Simulation summary

* gas-phase electron-impact dissociative ionization e + AsOF₂ → AsF₂⁺ + O + 2e: B2GP-PLYP-D3(BJ)//ωB97X-D3(BJ) (remark: not checked against measurements) thermochemical onset at 0 K 12.23 eV
* a-SiO₂ with a surface OH coverage of 4.1 per nm², H2 adsorbed on a full inhibitor layer of 1,2,4-triazole (bound by triazole + OH* → C2H2N3* + H2O; 3.4 per nm²), 1.45 nm² cell, gas at 10 Pa: transition-state theory on rev-vdW-DF2//r²SCAN+rVV10 (remark: r2SCAN+rVV10 missed its lab check on layers' densities and losses; one patch of a glass that a learned potential made; the slab has a lower form) log10 of the equilibrium fractional coverage by the intact molecule at 250 °C, ignoring reactions -7.7
* Heusler InNi₂Sc, (111) top surface, current along [10-1], single crystal with fully diffuse surfaces: r²SCAN + a Boltzmann size-effect model (remark: not checked against measurements; its bulk resistivity comes from a calculation that missed its lab check) resistivity at 295 K for a film thickness of 5 nm 27.3 uOhm cm, resistivity at 295 K for a film thickness of 10 nm 20.6 uOhm cm, resistivity at 295 K for a film thickness of 20 nm 17.4 uOhm cm
* amorphous InGaZnO4, H atom (neighbours Zn at 1.68 Å (which has 3 O), Ga at 1.71 Å (4 O); nearest O at 2.50 and 2.58 Å) at interstitial H (charge -1; as H on metal; nearest metals Zn at 1.7 Å, Ga at 1.7 Å, Zn at 2.7 Å, Ga at 3.2 Å and Ga at 3.2 Å): DFT-r2SCAN (remark: such values missed their lab check, which had only other elements; a learned potential made the glass; usually not the lowest form at this charge) ²H C_Q 0.083 MHz, quadrupolar asymmetry parameter η_Q 0.15
* MgO (space group Fm-3m), C on O's site, charge +1, spin 3/2, about Oh symmetry: DD-PBE0 on HSE06 geometries net spin magnetization summed over all C sites 2.25 electrons, net spin magnetization summed over all Mg sites 0.28 electrons, net spin magnetization summed over all O sites 0.47 electrons
* Re (space group P63/mmc), dissolved Al: RPBE on r²SCAN geometries (remark: the same calculation in r2SCAN missed its lab check on differences between solutes) activation energy for vacancy-mediated diffusion at equilibrium, referenced to the most stable site 4.58 eV
* perovskite phase of BaCeO₃, stress-free, space group Pnma, pseudocubic axes a ≤ b ≤ c, single domain at 0 K and fixed strain: DFT-PBEsol lowest eigenvalue of ε(0) 26.2, second-largest eigenvalue of the total (electronic + ionic) dielectric tensor 28.5, maximum principal static relative permittivity 28.7
* amorphous indium zinc oxide with an atomic In:Zn ratio of 1:3, Zn atom (bonded to 4 O; 2.65 Å from the defect) at an O vacancy (charge +2; the missing O was bonded to 4 Zn; nearest metals Zn at 2.4 Å, Zn at 2.5 Å, Zn at 2.5 Å, Zn at 2.6 Å and Zn at 2.8 Å): HSE06 on r²SCAN geometries (remark: such values missed their lab check; a learned potential made the glass) QCC C_Q for Zn-67 15.8 MHz
* diffusion of the Si vacancy along the (101) twin boundary in MnP-type NiSi: RPBE (remark: not checked against measurements) energy barrier to migration along [010] 0.75 eV, energy barrier to migration along [-101] 0.69 eV, lowest-direction migration energy relative to bulk -0.19 eV, migration barrier in the easiest direction minus the bulk's, plus the segregation energy -0.11 eV
* surface dissociation step H₂(ad) → 2 H(ad) on iridium(111) with a pre-existing boron coverage of 23.3 atoms per nm², 1.03 nm² cell: RPBE//rev-vdW-DF2 (remark: the search may have missed a lower arrangement of the layer) intrinsic activation energy of the surface step, from the adsorbed reactant 0.32 eV, reverse barrier referenced to the products adsorbed separately 1.67 eV, TS energy vs. gas-phase reactant 0.35 eV
* the gas-phase dissociation Me2NNH2 → CH3NNH2 + CH3, parent molecule: 1,1-dimethylhydrazine: B2GP-PLYP-D3(BJ)//ωB97X-D3(BJ) (remark: not checked against measurements) BDE(0 K) 2.60 eV
* H₂O on clean Ta-terminated θ-TaN(0001), coverage 1.12 per nm², reacted: split into O (on Ta) and 2 × H (on Ta), 2 O-H bonds opened: RPBE (remark: the same calculation in r2SCAN+rVV10 missed its lab check; the surface is metastable, as it has a lower form; other products may be lower) adsorption energy of the reacted state relative to the gas-phase molecule (negative if exothermic) -4.71 eV
* amorphous indium zinc oxide with an atomic In:Zn ratio of 1:1, In atom (bonded to 5 O; 3.33 Å from the defect) at interstitial H (charge +1; as a hydroxyl; nearest metals Zn at 2.5 Å, Zn at 2.5 Å, In at 2.8 Å, In at 2.9 Å and In at 3.1 Å): DFT-r2SCAN (remark: not checked against measurements; a learned potential made the glass; without the cell's charged background, about 0.2 eV higher per unit of positive charge; with the core hole its sign may differ) initial-state In 1s binding energy relative to the average for indium in the defect-free film 0.18 eV, In 1s binding energy shift without final-state effects, relative to the same atom in the absence of the defect -0.02 eV
* substrate-free film with 2 layers of cations cut parallel to (001) from a theta-phase Al₂O₃ crystal (C2/m), indexed on a 11.8 × 2.9 × 5.6 Å cell, bare: r²SCAN on r²SCAN+rVV10 geometries (remark: not checked against measurements) energy of the crystal that it was cut from relative to the bulk α (corundum, R-3c) phase 54.6 meV per cation
* t-Te, P substitutional, with the pure elements as reservoirs: DFT-HSE06 (remark: an unsure finite-size correction; not checked against measurements) formation energy ΔE_f with the Fermi level at the center of the bandgap 0.75 eV, most stable charge state with the Fermi level at midgap -1 e, E_f(q = -1, E_F = E_VBM) 1.11 eV
* monoclinic HfO₂, Co at the Hf position, charge +2, spin 3/2, about C1 symmetry, nucleus: Hf with 7 O at 2.02 to 2.30 Å, 3.85 Å from the atom with the most spin: DFT-HSE06 (remark: hardly checked against measurements for such a metal; a lower, rearranged state exists; the ground state is unsure; the isotropic part lacks core polarization) isotropic hyperfine coupling constant of ¹⁷⁷Hf -9.18 MHz, b(¹⁷⁷Hf) in A∥ = a + 2b -0.34 MHz
* amorphous indium gallium oxide with an atomic In:Ga ratio of 1:2, O atom (bonded to 1 In and 2 Ga; 3.48 Å from the defect) at an O vacancy (charge 0; the missing O was bonded to 1 In and 3 Ga; nearest metals In at 1.8 Å, Ga at 1.9 Å, Ga at 2.3 Å, Ga at 2.3 Å and Ga at 3.2 Å): DFT-r2SCAN (remark: not checked against measurements; a learned potential made the glass; with the core hole its sign may differ) initial-state O 1s binding energy relative to the average for oxygen in the defect-free film -0.51 eV, O 1s binding energy shift without final-state effects, relative to the same atom in the absence of the defect 0.03 eV
* elementary step cyclo[CH₂CH₂CH₂CHCH]* → cyclo[CH₂CH₂CHCHCH]* + H* over Si-terminated PtSi(011) (lattice parameters b < a < c): optB88-vdW//rev-vdW-DF2 (remark: not checked against measurements) reaction energy relative to isolated adsorbed species, without coadsorbate interactions 0.01 eV
* Al–N bond rupture by aqueous HF₂⁻ attack on the [Al(OH)₃–NH₂]⁻ cluster used to model AlN in alkali, 3 further explicit waters, etchant at 1 mol/L, a path on which the metal first binds the new group: B3LYP-D4/C-PCM (remark: this method missed its lab check; continuum solvation is poor at so high a charge; the metal has fewer neighbors than in many solids, so may react far more easily than its film; the metal may hold too few waters; ωB97M-V's barriers on metals are below measured ones) ΔG(lower → upper point) at T = 25 °C using the barrier-determining pair from ωB97M-V 20.6 kJ/mol
* gaseous SrBr2, name: strontium dibromide: binary-encounter-Bethe (BEB) theory on Hartree-Fock orbitals with an ωB97M-V threshold (remark: not checked against measurements) maximum total electron ionization cross section σ_max 12.9 Å², electron ionization (EI) cross-section peak energy 52 eV
* CH₃CH₂CH₂CH₂* → CH₃CH₂CH₂CH* + H* on Co(0001): optB88-vdW//rev-vdW-DF2 (remark: the same calculation in rev-vdW-DF2 missed its lab check) intrinsic activation energy of the surface step, from the adsorbed reactant 0.52 eV
* the reaction CH2CNCH2* → CH2NC* + CH2* on Si-terminated CoSi2(111): harmonic transition-state theory on r²SCAN+rVV10//rev-vdW-DF2 (remark: the same calculation in rev-vdW-DF2 missed its lab check on barriers) decadic logarithm of the forward rate coefficient in s⁻¹ at 200 °C 7.5, decadic logarithm of the forward rate coefficient in s⁻¹ at 300 °C 8.6, decadic logarithm of the forward rate coefficient in s⁻¹ at 400 °C 9.3, log₁₀(k_−1/s⁻¹), reverse step, per site with θ = 1 for each reacting adsorbate, T = 300 °C 7.7
* 4H-SiC (space group #186), Cd at the Si position, on the hexagonal site of Si, net spin 1 μB at charge -1 and 0 μB at charge -2: DFT-HSE06 (remark: such barriers missed their lab check, and real ones can be far lower) classical barrier to electron trapping by the defect in charge state -1, from configuration-coordinate curves 1.27 eV, Marcus activation energy for electron capture by the defect in charge state -1 1.61 eV, nonradiative hole capture barrier in the Marcus approximation, charge state -2 before capture 0.95 eV
* SiHCH₂CHCH₂ adspecies on the Si termination of NiSi₂(111): optB88-vdW//rev-vdW-DF2 (remark: the same calculation in rev-vdW-DF2 missed its lab check) formation energy (gas-phase references: CH₄, SiH₄, H₂) 1.73 eV
* anatase TiO2 with 1 Zr for Ti in 8 formula units, (101) film at -2% biaxial strain, space group Cm, the ideal anatase cell's axes, single domain at 0 K and fixed strain: DFT-PBEsol (remark: the same calculation in r2SCAN+rVV10 missed its lab check; the cell is polar, so this may be a frozen ferroelectric's response) large-signal ε_r (E ⊥ film plane, ±1 MV/cm) 82.5, field-induced polarization perpendicular to the film at 1 MV/cm, for the stiffer field polarity 5.88 μC/cm², stored energy density U (E = 1 MV/cm, out of plane, stiffer polarity) 2.87 J/cm³
* the gas-phase abstraction Ru(PhEt)(chd) + H → Ru(cyclo[C(CHCH3)CHCHCHCHCH])(chd) + H2, PhEt: ethylbenzene, chd: 1,3-cyclohexadiene: ωB97M-V//ωB97X-D3(BJ) quantum tunnelling correction factor at 100 °C from the Eckart model for the highest transition state 3.7, quantum tunnelling correction factor at 200 °C from the Eckart model for the highest transition state 2.2, quantum tunnelling correction factor at 300 °C from the Eckart model for the highest transition state 1.7, quantum tunnelling correction factor at 400 °C from the Eckart model for the highest transition state 1.5
* the reaction Sc(C2H5)Br2* → Sc(C2H4)Br2* + H* on Al/Sc-terminated Al3Sc(111): rev-vdW-DF2 (remark: the barrier may be too low, as DFT didn't follow the whole path) C-H separation at the saddle point for the dissociating bond 1.65 Å, magnitude of the TS imaginary frequency with the slab atoms held fixed 779 cm^-1, Bader charge on the adsorbate in the transition state (net) -0.61 e, ZPE correction to the forward barrier -0.15 eV
* non-crystalline In–Ga–Zn oxide with [In]:[Ga]:[Zn] = 2:1:1, O atom (bonded to 2 In and 1 Zn; 2.62 Å from the defect) at interstitial H (charge -1; as H on metal; nearest metals Ga at 1.8 Å, In at 2.1 Å, Zn at 2.6 Å, Zn at 2.7 Å and In at 3.0 Å): HSE06 on r²SCAN geometries (remark: such values missed their lab check; a learned potential made the glass; usually not the lowest form at this charge) electric quadrupole coupling constant C_Q of the O-17 nucleus 6.38 MHz
* gas-phase dissociative ionization e⁻ + MnCp(OH) → MnCp⁺ + OH + 2 e⁻: r²SCAN-D4//ωB97X-D3(BJ) (remark: not checked against measurements) thermochemical onset at 0 K 10.89 eV
* Co-doped tetragonal (P42/nmc) ZrO₂ with Co on 6.25% of cation sites and compensating vacancies on 3.12% of O sites, stress-free, one quasi-random Zr30Co2O62 cell: DFT-PBEsol (remark: not checked against measurements) one third of the trace of the optical dielectric tensor 5.59
* hydroxylated anatase TiO₂(001) at 4.7 terminal OH per 100 Å² after adsorbing 3.1 HF per 100 Å², 1.28 nm² cell: r²SCAN+rVV10 mean QTAIM (Bader) atomic charge in the starting surface, surface Ti subsequently bonded to 1 added F 2.32 e, mean Bader charge of surface Ti bonded to 1 added F, after modification 2.36 e, starting mean length of the surviving Ti–O back bonds at surface Ti to which 1 added F will be bonded 1.914 Å, mean interatomic distance along intact Ti–O back bonds in the modified surface, for surface Ti binding 1 added F 1.921 Å
* a-SiBCN (8 at.% H, Si₂₈B₂₄N₅₄C₈H₁₀ supercell), reaction Si-C + H2 → Si-H + H-C of one molecule with one Si-C bond, at one 1.82 Å bond picked for a low transition state, with the attacked Si bonded to 3 N and 1 C, and the leaving C to 1 B and 2 Si at angles of 106° and 133° to the bond: r²SCAN+rVV10 (remark: the glass is a bond-switching model; this glass's gap and easiest reactions may be those of defects) theoretical Γ-point band gap of the cell before the molecule is introduced 2.50 eV, theoretical zone-centre energy gap of the cell before the neighbouring molecule reacts 2.52 eV